{"compound": "gas-phase reaction CH3N(CH3)CH2CHNCH3 → CH3NCHCH2 + N(CH3)2", "method": "RPBE//PBE0-D3(BJ)", "remark": "not checked against measurements", "heat of reaction, ΔH, at 298 K [kJ mol⁻¹]": 213.8}
{"compound": "the gas-phase dissociation SeBr(NH2)⁺ → SeBr⁺ + NH2", "method": "ωB97M-V//ωB97X-D3(BJ)", "remark": "not checked against measurements", "ΔE of dissociation at 0 K [eV]": 3.06}
{"compound": "SiBCN glass (H atomic fraction 8%, model stoichiometry Si28B24N54C8H10)", "system": "one H2O molecule, TS at the diffusion bottleneck of one supercell, ring containing 3 Si, 4 B, 1 C and 6 N, centred 1.63 Å from the nearest atom of the undistorted network, closest approach H···N 1.64 Å", "method": "r²SCAN+rVV10", "remark": "the glass is a bond-switching model; for the intact gas, which may also react with the glass", "largest harmonic wavenumber of the guest species with the host immobilized [1/cm]": 3470, "guest harm. vib. freq. (2nd highest, glass fixed) [1/cm]": 3360, "harmonic wavenumber ν̃ of the 3rd highest guest mode in a rigid glass matrix [1/cm]": 1710, "4th highest guest harmonic frequency in the frozen-host approximation [1/cm]": 880, "5th highest guest harmonic frequency in the frozen-host approximation [1/cm]": 750, "6th highest guest harmonic frequency in the frozen-host approximation [1/cm]": 620}
{"compound": "isolated neutral He–Sb atom pair", "system": "head-on approach along the lowest potential curve found, at the stated c.m. energy", "method": "scalar-relativistic PBE0", "remark": "not checked against measurements", "distance of closest approach at 1 eV [Å]": 2.118, "distance of closest approach at 3 eV [Å]": 1.590, "distance of closest approach at 10 eV [Å]": 1.207, "distance of closest approach at 30 eV [Å]": 0.947, "distance of closest approach at 100 eV [Å]": 0.681, "distance of closest approach at 300 eV [Å]": 0.4609}
{"compound": "amorphous SiO2 with 4.1 OH per nm²", "system": "reaction CoCp(CO)2 → Co(C5H5)(CO)* + CO (CoCp(CO)2 = dicarbonyl(cyclopentadienyl)cobalt), 1.45 nm² cell", "method": "r²SCAN+rVV10", "remark": "one patch of a glass that a learned potential made; the slab has a lower form", "partial charge of the reacting O atom at the transition state from Bader analysis [e]": -1.47, "partial charge of the reacting Co atom at the transition state from Bader analysis [e]": 0.80, "partial charge of the reacting C atom at the transition state from Bader analysis [e]": 1.11}
{"compound": "gas-phase reaction Zr(CF3)(NMe2)3 → Zr(CF3)(NMe2)2 + NMe2", "method": "a collision-limit estimate on r²SCAN-D4//PBE0-D3(BJ)", "remark": "not checked against measurements; a species has a lower, rearranged form", "maximum possible log10 k∞ at 200 °C, k∞ in s⁻¹": -18.7, "maximum possible log10 k∞ at 300 °C, k∞ in s⁻¹": -11.9, "maximum possible log10 k∞ at 400 °C, k∞ in s⁻¹": -7.2}
{"compound": "dissociation of SOCl into SCl and O in the gas phase", "method": "B2GP-PLYP-D3(BJ)//ωB97X-D3(BJ)", "remark": "not checked against measurements", "bond dissociation energy at 0 K [eV]": 4.70}
{"compound": "gas-phase reaction BiMe2(OiPr) → BiMe2 + OiPr", "method": "r²SCAN-D4//PBE0-D3(BJ)", "remark": "not checked against measurements", "bond-breaking enthalpy at 298 K [kJ mol⁻¹]": 243.0}